First-principles data

With r2SCAN, we obtain for cubic IrHfLiSi (F-43m) a volume of 14 Å³/atom.